Simulation summary

formula & system & theory & remark & result \\
\hline
α-cristobalite SiO2(101) with 4.9 single silanols per nm² & etch step (*CH2)2(*O)SiF + HF(g) + H2O(g) → (*CH2)(*O)SiF2 + *CH3 + H2O(g) (HF breaking the Si-C back bond, with H2O as the proton's relay; CH2 in place of two of the site's O neighbours), 1.63 nm² cell & HSE06-D3(BJ)//r2SCAN+rVV10 & r2SCAN+rVV10 missed its lab check on barriers & ΔE‡ relative to the adsorbed state 2.31 eV; energy of the TS referenced to the separated reactants 1.03 eV; barrier for the reverse step, starting from the adsorbed products 2.38 eV \\
otherwise H-covered Si(001)-2×1 & reaction Si2H6(g) → SiH3* + SiH3* (dissociative adsorption) at neighbouring atoms of two dimers in one row (bare Si and bare Si), 2.36 nm² cell & HSE06-D3(BJ)//r2SCAN+rVV10 & r2SCAN+rVV10 missed its lab check on barriers & transition-state energy relative to the adsorbed state 0.29 eV; apparent barrier referenced to separated reactants -0.30 eV; energy barrier of the reverse step 2.68 eV; energetic span δE, max(E$_j$ − E$_i$) with state j after state i 0.29 eV \\